First-principles data

| Crystal | Symmetry | Case | Theory | Remark | Result |
|---|---|---|---|---|---|
| Ti₅Si₃ | P6₃/mcm, hexagonal | vacancy-assisted Na migration, on Ti's site, paired with a vacancy of Ti | DFT (r2SCAN) | - | Na magnetic moment in the lowest-energy configuration 0.0 μ_B; relaxation volume in the lowest-energy state 1.8 Å3; d_min(Na-Si) in the lowest-energy configuration 2.64 Å; d_min(Na-Ti) in the lowest-energy configuration 3.10 Å |
| monoclinic HfO₂ | - | Na incorporated on the Hf sublattice (Na_Hf), charge -3, no free-carrier scattering, 1e20 defects/cm³, 300 K, relaxation-time approximation | PBEsol (partly with r2SCAN force constants) + T-matrix and Boltzmann transport | the same calculation in r2SCAN missed its lab check on dopants that give free carriers; the defect's scattering is probably a little low; the host's anharmonic force constants fit less well than usual | phonon frequency at 50% cumulative lattice thermal conductivity 2.1 THz; MFP below which phonons contribute 50% of the lattice thermal conductivity 37 nm |